First-principles data

Ge (P-3m1, No. 164), neutral interstitial H, vs. pure elements, 36 atoms/cell / PBEsol (remark: doubtful) / formation energy: 1.23 eV
HfTiV2O8 (C222, No. 21) / PBE / DOS within ~0.4 eV of E_F: 0.421 states/eV per atom / spin polarization P close to the Fermi level: 95.54 % / largest local spin magnetic moment μ_spin: 1.149 Bohr magnetons
BaZn2P2 (100) (I4/mmm, No. 139), thickness t = 4.0 Å / r2SCAN+SOC / EA: 2.03 eV
C, nanosheet / LDA / electron work function: 4.55 eV